Calculated properties

Within r2SCAN, Cu4NiO5 in Pmmn, no. 59 is found to have a volume of 10.0 Å³/atom.
Within PBEsol, C2MgN2Pt in C2/c, no. 15 is found to have a volume of 13.9 Å³/atom.